* clean InAs (111)B substrate with the (2×2) surface structure, reaction H2S(g) → SH* + H* (dissociative adsorption) at two atoms of one trimer (bare As and bare As), 1.92 nm² simulation cell: r2SCAN+rVV10 (remark: other bonds change too) new S-As bond length in the product 2.29 Å, new H-As bond length in the product 1.51 Å